Simulation summary

When the 24 Zn atoms in a-Ga-Zn-O (cation ratio Ga:Zn = 2:1) (sample 7, generated by quenching, no defect introduced) is calculated with HSE06 on r²SCAN geometries (remark: such values missed their lab check; a learned potential made the glass), the ⁶⁷Zn C_Q magnitude averaged over all sites is 26.0 MHz, the average absolute nuclear quadrupole coupling constant (C_Q) of ⁶⁷Zn for the 21 sites with 4-fold oxygen coordination is 26.9 MHz and the average absolute nuclear quadrupole coupling constant (C_Q) of ⁶⁷Zn for the 3 sites with 5-fold oxygen coordination is 19.7 MHz. We ran r2SCAN on the 60 Zn atoms in a-In-Zn-O (cation ratio In:Zn = 1:5) (sample 3, generated by quenching, no defect introduced) (remark: such values missed their lab check; a learned potential made the glass) and found that its ⁶⁷Zn C_Q magnitude averaged over all sites is 20.4 MHz, its average absolute nuclear quadrupole coupling constant (C_Q) of ⁶⁷Zn for the 53 sites with 4-fold oxygen coordination is 19.7 MHz and its average absolute nuclear quadrupole coupling constant (C_Q) of ⁶⁷Zn for the 6 sites with 5-fold oxygen coordination is 20.6 MHz. When the 42 Zn atoms in a-InGaZnO (In:Ga:Zn = 1:3:6) (sample 5, generated by quenching, no defect introduced) is calculated with r2SCAN (remark: such values missed their lab check; a learned potential made the glass), the ⁶⁷Zn C_Q magnitude averaged over all sites is 20.5 MHz, the average absolute nuclear quadrupole coupling constant (C_Q) of ⁶⁷Zn for the 32 sites with 4-fold oxygen coordination is 20.2 MHz and the average absolute nuclear quadrupole coupling constant (C_Q) of ⁶⁷Zn for the 9 sites with 5-fold oxygen coordination is 16.9 MHz.